Computed values

At the rev-vdW-DF2 level, the dissociation of adsorbed NH3 into adsorbed NH2 and H on Mo(321) with 2.4 preadsorbed Cp ligands per nm² (cell cross-section 1.67 nm^2) (remark: the layer has a lower arrangement that the search missed) shows a d(N–H) at the transition state for the bond being cleaved of 1.32 Å, a ν‡ (magnitude of the imaginary frequency, fixed slab) of 1279 cm-1, a transition-state net Bader charge of the adsorbate of -0.32 e and a change in forward activation energy on including zero-point energy of -0.19 eV.